TiNiCu2Al8 (space group P422), +2.4% biaxial strain in the (110) plane, other dimensions held | DFT-PBEsol | density of states within about 0.4 eV of the Fermi level 0.460 states/eV per atom | energy relative to the unstrained cell 11.24 meV/atom | mean in-plane stress, positive in tension 4.772 GPa
orthorhombic Cr4FeMgO8 (space group No. 44), +1.5% [100] uniaxial strain | DFT-PBE | volume 11 Å³/atom